DFT-r2SCAN run on Al3Ag2 (R-3m), neutral Xe interstitial (Xe_i), 35 atoms/cell finished: density of states within about 0.4 eV of the Fermi energy = 0.264 states/eV per atom
DFT-HSE06 run on La4Ba2As3N2 (I4/mmm) finished: density of states within about 0.4 eV of the Fermi energy = 0.217 states/eV per atom
DFT-PBEsol run on Hf3C2Si (P6_3/mmc), neutral Si vacancy (VSi), 36 atoms/cell finished: density of states within about 0.4 eV of the Fermi energy = 0.280 states/eV per atom
DFT (LDA) run on MnIr3Al2 (P4/mmm) finished: density of states within about 0.4 eV of the Fermi energy = 0.412 states/eV per atom, maximum local spin moment = 3.504 μB
DFT-HSE06 run on GaPd5Y (P4/mmm), Cd replacing Ga (CdGa), substituted fraction x = 1/4 finished: density of states within about 0.4 eV of the Fermi energy = 0.264 states/eV per atom
GAM run on GaZn3La2Ge4 (C222) finished: density of states within about 0.4 eV of the Fermi energy = 0.453 states/eV per atom
vdW-DF3-opt2 run on CuAgSrSi2 (I-4m2) finished: density of states within about 0.4 eV of the Fermi energy = 0.325 states/eV per atom
DFT-PBEsol run on ZrHf5N6 (Cm), neutral N vacancy (VN) (site 4 of 6), 36 atoms/cell finished: density of states within about 0.4 eV of the Fermi energy = 0.267 states/eV per atom